HSE06 predicts that the (10-11) surface plane of Y4Ba3O9 [R32] (outermost layer O, subsurface O and Ba, from the bulk band edges) has an ionization potential of 5.43 eV.
r2SCAN gives the (111) surface plane of β-Er2Si2O7 (outermost layer O, subsurface ErO, from the bulk band edges) (remark: 4f levels left out) an ionization potential of 6.71 eV.
r2SCAN gives the (0001) surface plane of Ba3CoC3N3 [P6_3/m] (outermost layer Ba3CoC3N3, subsurface Ba3CoC3N3, from the bulk band edges) an ionization potential of 2.20 eV.
r2SCAN predicts that the (010) surface plane of brownmillerite-type In2Sr2O5 (outermost layer half a layer of O, subsurface O, from the bulk band edges) has an ionization potential of 5.66 eV.
r2SCAN gives the (001) surface plane of orthorhombic BaGe2 (outermost layer Ba, subsurface 2 Ge, from the bulk band edges) an ionization potential of 2.95 eV.
HSE06 predicts that the (10-1) surface of WP3O9 [Cc] (ending in P over O, from the bulk band edges) has an ionization potential of 5.06 eV.
HSE06 gives the (001) surface plane of Y2Ba3O6 [I4/mmm] (outermost layer O, subsurface Ba, from the bulk band edges) an ionization potential of 4.99 eV.
r2SCAN predicts that the (30-1) surface plane of Y3CeS6 [P2_1/m] (outermost layer S, subsurface 2 S, from the bulk band edges) has an ionization potential of 5.46 eV.